- a-InGaZnO₄ (cooling rate 3 K/ps), In atom (bonded to 6 O at 2.10 to 2.24 Å), defect-free, quenched sample 4: r2SCAN with semicore states (remark: such values missed their lab check, which had only other elements; a learned potential made the glass; the sign means little, as η is near 1) quadrupole coupling C_Q of ¹¹⁵In -146 MHz